low-density a-InGaZnO₄ model with ρ = 4.75 g·cm⁻³, O atom (bonded to 2 In and 2 Ga; 3.58 Å from the defect) at an O vacancy (charge 0; the missing O was bonded to 3 In; nearest metals In at 1.9 Å, In at 2.1 Å, In at 2.4 Å, Ga at 3.3 Å and Ga at 3.6 Å)
functional: LAK on r²SCAN geometries
remark: such values missed their lab check; a learned potential made the glass
quadrupole coupling C_Q of ¹⁷O: 2.95 MHz